Relaxed structures from a DFT study of interstitial H near the interface of Al2O3 on cation-terminated In0.5Ga0.5As(001)

They can include metastable forms and reference structures, such as a clean host or a free molecule. Learned potentials proposed many of the starting structures, and made any amorphous part.

A periodic cell (Al58As48Ga28H3In28O98, charge -1), relaxed in r2SCAN:
263
Lattice="11.849 0 0 0 11.7451 0 0.4268 0.5867 31.418" pbc="T T T"
In 6.519 5.685 0.011
In 0.484 0.133 0.092
Ga 9.08 3.164 0.075
O 7.902 10.64 0.144
Ga 2.68 3.325 0.232
In 11.422 6.657 0.263
In 6.147 0.099 0.48
Ga 2.929 9.183 0.871
Ga 8.991 9.315 0.865
As 4.43 4.738 1.504
As 10.299 4.716 1.632
As 7.698 1.828 1.661
As 7.584 7.477 1.746
As 1.749 1.674 1.83
As 1.588 7.457 1.813
As 10.601 10.78 1.895
As 4.471 10.618 2.013
In 0.112 3.234 3.105
In 5.99 3.288 3.083
Ga 9.09 0.378 3.229
Ga 3.169 6.077 3.178
Ga 8.952 6.073 3.232
In 6.067 8.967 3.294
In 0.157 9.114 3.32
Ga 3.08 0.348 3.402
As 1.785 4.613 4.616
As 7.737 10.523 4.611
As 4.564 1.778 4.708
As 10.411 1.827 4.705
As 7.619 4.617 4.689
As 10.391 7.548 4.66
As 4.427 7.561 4.722
As 1.784 10.526 4.79
In 6.155 0.228 6.127
Ga 3.148 3.194 6.148
In 0.211 6.11 6.104
Ga 9.07 9.052 6.122
In 0.151 0.296 6.165
Ga 9.035 3.21 6.181
In 6.088 6.123 6.177
Ga 3.14 9.053 6.225
As 1.809 1.718 7.616
As 7.732 1.685 7.628
As 4.516 4.625 7.625
As 10.472 4.643 7.593
As 1.785 7.553 7.631
As 7.725 7.595 7.607
As 4.572 10.506 7.614
As 10.441 10.501 7.594
Ga 3.201 0.23 9.06
Ga 9.118 0.218 9.092
In 0.206 3.171 9.105
In 6.129 3.154 9.093
Ga 3.174 6.088 9.086
Ga 9.131 6.118 9.051
In 0.18 9.029 9.085
In 6.149 9.043 9.126
As 7.794 4.623 10.488
As 4.581 7.497 10.544
As 1.834 10.487 10.483
As 4.562 1.665 10.555
As 10.501 1.658 10.565
As 1.825 4.636 10.555
As 10.501 7.511 10.569
As 7.788 10.488 10.564
Ga 3.174 8.98 11.928
In 6.238 0.255 12.036
Ga 3.197 3.156 11.998
Ga 9.14 3.175 12
In 6.24 6.052 12.023
Ga 9.146 8.986 12.025
In 0.305 11.945 12.026
In 0.267 6.067 12.102
As 4.568 10.437 13.3
As 4.676 4.52 13.445
As 10.585 10.404 13.43
As 1.849 1.732 13.489
As 7.808 1.767 13.501
As 10.524 4.557 13.536
As 7.828 7.494 13.512
As 1.888 7.567 13.518
Ga 3.347 6.031 14.832
In 6.123 9.007 14.811
Ga 3.335 11.961 14.764
Ga 9.245 11.952 14.794
In 12.004 3.026 15.104
In 6.122 3.055 15.131
Ga 9.239 6.053 15.051
In 12.049 8.921 15.067
As 7.695 10.623 16.063
As 2.104 4.436 16.248
As 1.902 10.611 16.201
As 4.673 7.468 16.396
As 4.78 1.212 16.467
As 7.865 4.505 16.513
As 10.57 1.361 16.551
As 10.674 7.328 16.646
Ga 9.042 9.049 17.293
Ga 3.216 2.614 17.631
Ga 3.139 9.02 17.576
In 6.69 6.441 17.795
Ga 9.115 2.757 17.984
In 1.435 5.926 18.182
O 1.69 7.979 18.238
In 0.756 11.976 18.173
In 6.709 11.601 18.404
O 7.818 8.082 18.459
O 1.601 2.154 18.556
O 9.046 10.307 18.793
O 8.021 1.553 18.942
H 9.898 3.686 18.948
O 4.307 3.326 18.961
H 5.17 9.742 18.983
O 4.218 9.575 19.144
O 1.843 10.419 19.272
O 3.269 6.022 19.51
O 3.897 0.714 19.706
O 0.717 4.697 19.737
Al 4.546 4.848 19.746
O 5.995 5.887 19.737
Al 1.066 8.829 19.653
Al 7.909 9.221 19.823
O 11.274 9.378 19.877
Al 1.109 2.997 20.036
O 11.596 11.908 20.011
Al 10.194 10.816 20.055
Al 3.317 10.896 20.085
Al 4.282 2.224 20.555
O 11.921 7.172 20.573
Al 7.966 1.556 20.74
O 6.21 2.234 20.882
O 11.433 2.612 20.853
O 2.283 8.445 20.937
Al 3.057 6.909 21
O 2.539 3.007 21.086
O 9.208 9.539 21.149
O 9.511 0.535 21.151
Al 0.429 5.618 21.2
O 7.112 8.223 21.16
Al 6.128 6.75 21.306
Al 10.886 8.407 21.344
O 4.717 4.105 21.361
O 8.509 3.178 21.496
Al 11.365 0.94 21.652
Al 10.24 3.394 21.934
Al 6.623 3.75 21.881
O 3.006 10.723 21.879
O 2.095 5.732 21.978
O 4.505 6.972 21.973
O 7.294 12.017 21.963
O 4.242 1.323 22.238
O 10.896 5.041 22.175
O 6.876 5.505 22.337
O 1.17 1.027 22.431
Al 3.03 4.144 22.412
O 9.795 7.513 22.47
Al 8.33 8.604 22.503
O 12.055 9.162 22.511
Al 2.04 9.318 22.483
Al 5.924 1.17 22.608
Al 2.806 0.487 22.832
Al 8.895 11.608 22.836
O 10.777 11.511 23.051
O 10.929 2.433 23.275
O 6.462 2.782 23.354
Al 10.223 6.124 23.471
O 1.55 3.832 23.606
O 2.794 8.142 23.625
O 8.527 10.013 23.633
O 4.105 4.8 23.698
Al 0.967 2.162 23.809
Al 3.748 6.611 23.792
Al 11.726 10.301 23.848
O 7.534 7.75 23.863
O 8.77 1.253 23.986
Al 7.202 6.043 24.026
O 1.675 10.348 24.131
O 8.903 5.251 24.228
O 6.111 0.543 24.396
O 2.725 1.345 24.4
O 11.697 6.437 24.431
Al 7.255 1.871 24.611
Al 1.129 5.181 24.728
O 5.229 6.873 24.712
Al 10.25 1.759 24.918
Al 2.333 9.006 25.106
Al 8.15 9.003 25.102
O 12.028 1.531 25.248
Al 4.991 4.679 25.231
O 6.748 4.843 25.24
O 2.579 6.004 25.256
O 10.947 9.608 25.261
O 6.323 9.611 25.387
O 9.424 7.618 25.56
Al 8.485 4.211 25.712
Al 11.348 7.825 25.722
O 10.183 3.428 25.814
Al 3.662 1.494 25.893
Al 5.36 8.217 25.872
Al 6.047 11.29 25.861
O 4.597 3.058 25.967
O 7.776 2.593 26.077
O 1.188 8.35 26.245
O 3.68 8.787 26.209
O 9.706 0.561 26.287
O 0.99 4.357 26.308
O 4.541 11.84 26.561
O 8.55 9.762 26.7
Al 10.24 10.57 26.715
Al 0.714 1.092 26.832
O 4.491 5.397 26.891
Al 2.583 5.143 27.014
O 2.366 1.517 27.14
Al 11.386 3.705 27.105
O 11.088 6.594 27.052
Al 9.324 6.698 27.059
O 6.527 7.526 27.07
O 12.06 11.222 27.062
O 6.923 12.101 27.219
O 8.649 5.105 27.259
Al 8.422 1.348 27.385
Al 2.57 8.126 27.601
Al 4.821 3.701 27.737
O 11.527 2.104 27.878
O 1.886 6.485 27.989
Al 7.589 8.894 28.036
Al 5.559 6.378 28.115
O 3.067 3.842 28.203
O 10.789 9.493 28.206
Al 12.072 6.24 28.442
O 4.133 7.595 28.411
O 6.012 9.762 28.432
Al 5.402 12.135 28.375
O 4.891 2.127 28.471
O 8.697 2.721 28.546
O 6.209 4.667 28.487
O 8.822 7.519 28.468
Al 12.197 10.435 28.605
Al 7.951 4.273 28.727
O 11.727 4.529 28.701
O 1.942 9.557 28.693
Al 3.062 1.978 28.766
O 9.241 12.107 28.834
O 3.696 11.934 29.167
Al 10.61 1.394 29.254
Al 5.169 8.602 29.423
Al 9.96 8.519 29.459
O 8.405 9.556 29.517
O 6.171 7.163 29.733
O 11.4 7.222 29.671
O 11.772 11.776 29.732
Al 3.005 10.502 29.777
Al 8.081 11.216 29.807
O 6.515 12.063 29.85
O 1.7 2.151 29.922
Al 0.632 3.566 30.028
O 8.306 4.8 30.434
O 10.886 2.693 30.561
O 4.166 9.408 30.583
H 4.124 3.274 30.652
O 1.504 4.665 31.072
O 10.456 8.864 31.165
O 2.139 10.791 31.276

A periodic cell (Al58As48Ga28H3In28O98, charge +1), relaxed in r2SCAN:
263
Lattice="11.849 0 0 0 11.7451 0 0.4268 0.5867 31.418" pbc="T T T"
In 6.52 5.657 0.013
In 0.484 0.121 0.071
Ga 9.091 3.153 0.1
Ga 2.679 3.324 0.249
O 7.894 10.612 0.152
In 11.438 6.616 0.282
In 6.143 0.07 0.484
Ga 2.915 9.163 0.851
Ga 8.988 9.286 0.868
As 4.41 4.738 1.52
As 7.675 1.814 1.669
As 10.276 4.709 1.662
As 1.716 1.663 1.83
As 1.57 7.457 1.832
As 7.556 7.465 1.751
As 10.58 10.777 1.895
As 4.437 10.61 2.01
In 0.073 3.208 3.116
In 5.952 3.266 3.085
Ga 9.052 0.36 3.23
Ga 3.132 6.07 3.191
Ga 8.908 6.063 3.246
In 6.021 8.95 3.289
In 0.113 9.105 3.323
Ga 3.034 0.331 3.402
As 1.729 4.607 4.629
As 7.676 10.517 4.621
As 4.503 1.775 4.718
As 10.351 1.82 4.721
As 7.56 4.61 4.705
As 10.335 7.549 4.676
As 4.374 7.563 4.74
As 1.726 10.521 4.807
In 6.079 0.216 6.128
In 0.138 6.094 6.107
Ga 8.997 9.046 6.128
In 11.926 0.284 6.169
Ga 3.078 3.186 6.154
Ga 8.964 3.2 6.19
In 6.017 6.111 6.182
Ga 3.071 9.043 6.235
As 1.721 1.718 7.633
As 7.643 1.681 7.647
As 4.43 4.629 7.646
As 10.382 4.647 7.617
As 1.701 7.543 7.648
As 7.638 7.594 7.626
As 4.479 10.512 7.637
As 10.349 10.506 7.615
Ga 3.088 0.225 9.071
Ga 9.006 0.209 9.104
In 6.034 3.151 9.096
In 11.96 3.168 9.106
Ga 3.075 6.079 9.102
Ga 9.027 6.117 9.063
In 6.051 9.043 9.126
In 11.932 9.021 9.076
As 7.674 4.634 10.522
As 1.703 10.488 10.515
As 4.452 1.666 10.564
As 10.389 1.66 10.578
As 1.709 4.634 10.59
As 4.461 7.521 10.565
As 10.382 7.537 10.587
As 7.662 10.491 10.607
Ga 3.045 8.991 11.943
Ga 3.072 3.125 11.996
Ga 9.026 3.169 11.99
In 6.111 6.084 12.027
Ga 9.015 8.985 12.046
In 11.983 11.916 12.043
In 6.083 0.252 12.057
In 11.991 6.099 12.091
As 4.507 4.556 13.429
As 4.416 10.436 13.367
As 1.724 1.668 13.498
As 7.68 1.767 13.509
As 10.398 4.579 13.524
As 10.389 10.422 13.521
As 7.688 7.52 13.57
As 1.734 7.606 13.557
Ga 3.176 6.045 14.824
Ga 3.129 11.891 14.839
In 5.978 9.029 14.876
Ga 9.021 11.955 14.882
In 6.023 3.147 15.036
In 11.931 3.062 15.012
Ga 9.055 5.998 15.029
In 11.917 8.979 15.106
As 1.921 4.5 16.268
As 7.46 10.67 16.257
As 4.595 1.381 16.362
As 4.56 7.405 16.394
As 1.728 10.588 16.433
As 10.381 1.517 16.502
As 7.695 4.538 16.548
As 10.42 7.383 16.631
Ga 2.938 8.787 17.528
Ga 8.825 9.122 17.49
Ga 3.137 2.798 17.617
In 0.561 5.906 17.903
In 6.596 6.494 17.879
Ga 8.936 2.84 18.001
In 0.426 0.481 18.051
O 1.46 7.854 18.222
In 6.24 0.347 18.292
O 1.612 2.159 18.563
O 7.587 8.187 18.587
H 4.857 9.273 18.816
O 7.884 1.566 18.95
O 4.344 3.312 18.944
O 8.895 10.361 18.934
H 9.756 3.708 18.994
O 3.945 9.53 19.027
O 3.39 6.037 19.472
O 4.39 0.662 19.597
O 0.676 4.716 19.693
Al 0.825 8.341 19.746
Al 4.585 4.839 19.757
O 6.086 5.817 19.806
O 11.287 9.345 19.895
O 6.161 10.454 19.888
Al 1.149 3.027 20.029
Al 7.621 9.38 19.977
O 11.697 11.79 19.996
Al 10.174 10.782 20.094
Al 4.397 10.806 20.312
Al 4.386 2.24 20.56
O 11.74 7.089 20.618
Al 8.007 1.541 20.77
O 11.481 2.572 20.811
O 2.219 8.366 20.826
O 6.27 2.246 20.919
Al 3.096 6.849 20.944
O 9.572 0.544 21.104
O 2.589 2.962 21.056
Al 0.424 5.555 21.221
O 9.217 9.549 21.233
O 7.104 8.198 21.292
O 4.739 4.054 21.366
Al 6.156 6.711 21.368
Al 10.795 8.446 21.436
O 8.563 3.155 21.515
Al 11.44 0.91 21.646
O 3.274 10.593 21.765
Al 10.294 3.336 21.943
Al 6.692 3.74 21.929
O 2.096 5.689 21.918
O 4.51 6.954 21.968
O 7.363 12.023 21.988
O 4.309 1.173 22.159
O 10.912 4.987 22.211
O 1.264 0.931 22.396
Al 3.062 4.12 22.402
O 6.895 5.48 22.404
Al 2.122 9.273 22.373
O 9.792 7.492 22.542
O 12.119 9.122 22.487
Al 8.329 8.583 22.584
Al 5.98 1.152 22.655
Al 8.953 11.575 22.849
Al 2.875 12.071 22.836
O 10.829 11.444 22.975
O 11.023 2.332 23.223
O 6.502 2.756 23.387
Al 10.245 6.093 23.516
O 1.6 3.786 23.584
O 2.824 8.114 23.556
O 4.142 4.777 23.684
O 8.557 10.01 23.683
Al 1.081 2.085 23.792
Al 3.789 6.59 23.797
Al 11.814 10.291 23.814
O 8.843 1.242 23.98
O 7.57 7.738 23.953
O 1.817 10.383 23.981
Al 7.202 6.041 24.099
O 8.918 5.241 24.264
O 6.168 0.518 24.409
O 2.816 1.301 24.356
O 11.748 6.405 24.419
Al 7.326 1.839 24.636
Al 1.177 5.146 24.719
O 5.284 6.853 24.696
Al 10.323 1.74 24.922
Al 2.413 9.01 25.031
O 12.103 1.475 25.222
Al 5.022 4.629 25.228
O 2.623 5.993 25.225
Al 8.201 8.997 25.152
O 11.037 9.619 25.231
O 6.775 4.803 25.277
O 6.377 9.604 25.41
O 9.511 7.622 25.569
Al 8.535 4.19 25.726
Al 11.417 7.82 25.707
O 10.255 3.415 25.774
Al 3.699 1.468 25.895
Al 5.423 8.199 25.87
Al 6.085 11.271 25.884
O 4.629 3.026 25.963
O 7.843 2.57 26.095
O 3.742 8.79 26.143
O 1.262 8.369 26.17
O 9.762 0.546 26.282
O 1.048 4.335 26.297
O 4.573 11.819 26.564
O 8.616 9.754 26.726
Al 10.308 10.558 26.719
Al 0.746 1.088 26.844
O 4.531 5.377 26.874
Al 2.629 5.137 27.015
O 11.169 6.596 27.047
O 2.401 1.516 27.131
Al 11.431 3.713 27.099
Al 9.403 6.687 27.065
O 6.602 7.499 27.051
O 12.108 11.213 27.063
O 6.955 12.099 27.223
O 8.74 5.082 27.266
Al 8.473 1.315 27.391
Al 2.622 8.142 27.553
Al 4.865 3.689 27.735
O 11.552 2.108 27.863
O 1.938 6.502 27.956
Al 5.618 6.359 28.093
Al 7.65 8.868 28.055
O 3.112 3.842 28.204
O 10.846 9.477 28.213
O 4.194 7.604 28.344
O 6.076 9.733 28.442
Al 5.431 12.14 28.385
O 4.924 2.123 28.477
O 8.809 2.701 28.549
O 6.276 4.643 28.453
Al 12.136 6.244 28.451
O 8.883 7.498 28.473
Al 12.236 10.443 28.619
Al 8.018 4.25 28.729
O 11.78 4.532 28.691
O 1.987 9.559 28.656
Al 3.091 1.983 28.77
O 9.254 12.08 28.83
Al 10.585 1.436 29.239
O 3.727 11.933 29.168
Al 5.201 8.582 29.413
Al 10.014 8.504 29.472
O 8.459 9.531 29.534
O 6.186 7.128 29.723
O 11.457 7.216 29.682
O 11.772 11.798 29.718
Al 3.039 10.492 29.76
Al 8.098 11.188 29.812
O 1.723 2.156 29.917
O 6.537 12.05 29.851
Al 0.65 3.566 30.035
O 8.323 4.773 30.441
O 10.901 2.706 30.568
O 4.182 9.382 30.571
H 4.128 3.264 30.678
O 1.508 4.673 31.083
O 10.471 8.826 31.193
O 2.137 10.77 31.241

A periodic cell (Al58As48Ga28H3In28O98, charge +1), relaxed in r2SCAN:
263
Lattice="11.849 0 0 0 11.7451 0 0.4268 0.5867 31.418" pbc="T T T"
In 6.547 5.641 0.022
In 0.491 0.105 0.078
Ga 9.112 3.136 0.103
O 7.911 10.605 0.138
Ga 2.69 3.319 0.248
In 11.45 6.617 0.287
In 6.16 0.07 0.458
Ga 2.94 9.171 0.867
Ga 9.006 9.286 0.865
As 4.406 4.76 1.515
As 7.671 1.823 1.663
As 10.277 4.719 1.663
As 7.558 7.482 1.748
As 1.708 1.68 1.83
As 1.572 7.479 1.84
As 10.576 10.794 1.897
As 4.449 10.645 2.006
In 0.079 3.237 3.12
In 5.951 3.291 3.076
Ga 9.049 0.388 3.23
Ga 3.134 6.1 3.195
Ga 8.911 6.091 3.244
In 6.029 8.984 3.284
In 0.116 9.133 3.326
Ga 3.038 0.368 3.397
As 1.717 4.657 4.635
As 7.663 10.565 4.625
As 4.49 1.826 4.716
As 10.337 1.867 4.716
As 7.547 4.653 4.694
As 4.363 7.618 4.734
As 10.322 7.595 4.674
As 1.716 10.573 4.797
In 6.067 0.278 6.127
In 0.126 6.155 6.111
Ga 8.988 9.103 6.126
In 11.919 0.342 6.161
Ga 3.069 3.246 6.155
Ga 8.952 3.26 6.182
In 6.009 6.168 6.169
Ga 3.059 9.11 6.228
As 1.698 1.79 7.628
As 7.618 1.763 7.641
As 4.411 4.707 7.638
As 10.351 4.724 7.615
As 1.676 7.632 7.641
As 7.614 7.664 7.617
As 4.446 10.599 7.635
As 10.331 10.581 7.607
Ga 3.061 0.318 9.081
Ga 8.988 0.299 9.087
In 6.02 3.246 9.095
In 11.939 3.252 9.093
Ga 3.054 6.174 9.082
Ga 8.999 6.203 9.067
In 6.024 9.127 9.102
In 11.916 9.116 9.08
As 7.631 4.746 10.541
As 4.425 7.628 10.547
As 1.661 10.602 10.534
As 4.417 1.788 10.565
As 10.351 1.768 10.563
As 1.675 4.748 10.558
As 10.352 7.638 10.581
As 7.627 10.589 10.571
Ga 3.009 9.09 11.937
In 6.063 0.361 12.018
Ga 3.042 3.28 11.983
Ga 9.005 3.285 11.988
In 6.057 6.213 12.039
Ga 8.971 9.1 12.018
In 11.936 0.307 12.055
In 11.964 6.199 12.08
As 4.396 10.553 13.328
As 1.661 1.871 13.469
As 7.642 1.879 13.482
As 4.417 4.742 13.462
As 10.369 4.701 13.53
As 10.311 10.55 13.497
As 7.656 7.649 13.565
As 1.7 7.703 13.552
Ga 3.068 0.305 14.709
Ga 8.98 0.352 14.886
Ga 3.08 6.182 14.948
In 5.953 9.168 14.865
In 6.004 3.321 14.957
Ga 9.038 6.141 15.031
In 11.827 9.056 15.029
In 11.942 3.279 15.078
As 4.465 1.623 16.235
As 1.63 10.748 16.204
As 7.397 10.823 16.28
As 4.554 7.605 16.448
As 10.37 1.656 16.478
As 7.681 4.626 16.519
As 1.758 4.786 16.489
As 10.389 7.519 16.64
Ga 2.888 9.076 17.393
Ga 8.771 9.215 17.422
Ga 3.055 2.995 17.609
In 6.538 6.523 17.866
In 0.419 0.553 17.966
Ga 8.935 2.941 17.992
In 6.111 0.7 18.092
O 1.501 8.059 18.161
In 0.452 6.232 18.303
O 7.581 8.202 18.533
O 1.653 2.147 18.57
O 7.876 1.626 18.898
O 4.365 3.295 18.936
H 9.704 3.816 19.017
O 8.905 10.339 18.963
H 5.578 9.322 19.082
O 2.88 10.021 19.105
O 3.4 6.003 19.496
O 4.525 0.626 19.601
Al 1.391 9.034 19.604
O 0.744 4.629 19.747
Al 4.608 4.816 19.772
O 6.1 5.808 19.801
O 5.763 9.953 19.795
O 11.546 9.385 19.94
O 11.718 11.818 19.916
Al 7.766 9.232 19.989
Al 1.176 2.964 20.061
Al 10.268 10.711 20.077
Al 4.075 10.771 20.192
O 11.731 6.929 20.436
Al 4.418 2.224 20.575
Al 8.035 1.488 20.721
O 11.493 2.518 20.824
O 6.305 2.201 20.906
O 2.257 8.287 20.946
Al 3.101 6.779 20.985
O 9.594 0.468 21.08
O 2.63 2.897 21.077
O 9.34 9.396 21.142
Al 0.448 5.499 21.236
O 7.21 8.104 21.286
Al 11.001 8.304 21.318
O 4.773 4.008 21.367
Al 6.187 6.661 21.385
O 8.595 3.082 21.511
Al 11.462 0.858 21.629
O 3.207 10.583 21.803
Al 6.733 3.675 21.931
O 7.364 11.898 21.883
Al 10.319 3.282 21.958
O 2.117 5.632 21.97
O 4.541 6.89 21.99
O 4.331 1.141 22.149
O 10.963 4.911 22.253
O 1.275 0.897 22.395
Al 3.082 4.06 22.428
O 6.93 5.413 22.399
O 9.934 7.416 22.507
O 0.323 9.001 22.53
Al 2.153 9.207 22.474
Al 6.013 1.062 22.612
Al 8.478 8.47 22.554
Al 8.984 11.503 22.803
Al 2.892 12.068 22.834
O 10.867 11.354 22.922
O 11.03 2.265 23.236
O 6.537 2.665 23.366
Al 10.296 6.032 23.53
O 1.622 3.723 23.604
O 2.895 8.073 23.634
O 8.616 9.927 23.622
O 4.175 4.718 23.697
Al 1.077 2.033 23.801
Al 3.827 6.533 23.815
Al 11.816 10.197 23.81
O 8.86 1.145 23.949
O 7.642 7.661 23.911
O 1.805 10.309 24.046
Al 7.246 5.975 24.092
O 8.955 5.177 24.26
O 2.829 1.263 24.358
O 6.207 12.167 24.366
O 11.785 6.346 24.453
Al 7.35 1.753 24.616
Al 1.209 5.086 24.734
O 5.328 6.791 24.708
Al 10.33 1.673 24.923
Al 8.23 8.937 25.118
Al 2.432 8.966 25.097
O 12.11 1.408 25.227
Al 5.049 4.588 25.245
O 2.658 5.923 25.247
O 11.045 9.557 25.245
O 6.806 4.739 25.27
O 6.4 9.532 25.381
O 9.531 7.558 25.567
Al 8.558 4.128 25.723
Al 11.44 7.759 25.725
O 10.273 3.353 25.777
Al 3.713 1.428 25.895
Al 5.44 8.142 25.879
Al 6.102 11.201 25.86
O 4.651 2.981 25.971
O 7.872 2.498 26.066
O 1.277 8.308 26.218
O 3.767 8.731 26.201
O 1.068 4.276 26.312
O 9.771 12.231 26.274
O 4.592 11.768 26.535
O 8.623 9.696 26.704
Al 10.319 10.5 26.72
Al 0.759 1.031 26.849
O 4.556 5.331 26.894
Al 2.647 5.083 27.029
O 2.414 1.467 27.128
Al 11.446 3.658 27.103
O 11.178 6.542 27.065
Al 9.415 6.633 27.068
O 6.603 7.451 27.07
O 12.12 11.158 27.078
O 6.969 12.04 27.199
O 8.75 5.027 27.263
Al 8.483 1.26 27.382
Al 2.633 8.079 27.601
Al 4.885 3.64 27.748
O 11.564 2.054 27.867
O 1.947 6.436 27.983
Al 7.651 8.821 28.043
Al 5.626 6.315 28.122
O 3.132 3.787 28.213
O 10.845 9.434 28.22
O 4.195 7.54 28.404
O 6.069 9.696 28.423
Al 5.443 12.076 28.365
O 4.941 2.065 28.471
O 8.804 2.65 28.544
O 6.288 4.599 28.477
Al 12.141 6.191 28.471
O 8.888 7.454 28.469
Al 0.389 10.395 28.636
Al 8.032 4.207 28.734
O 11.781 4.479 28.696
O 1.987 9.504 28.691
Al 3.106 1.931 28.766
O 9.268 12.031 28.819
O 3.735 11.88 29.146
Al 10.595 1.388 29.243
Al 5.215 8.552 29.429
Al 10.011 8.463 29.473
O 8.45 9.488 29.528
O 6.22 7.109 29.733
O 11.454 7.174 29.692
O 11.777 11.755 29.731
Al 3.046 10.454 29.77
Al 8.108 11.149 29.802
O 6.547 12.005 29.834
O 1.74 2.115 29.919
Al 0.663 3.524 30.036
O 8.346 4.749 30.439
O 10.912 2.667 30.573
O 4.204 9.364 30.589
H 4.152 3.254 30.693
O 1.516 4.649 31.068
O 10.482 8.82 31.186
O 2.158 10.766 31.251
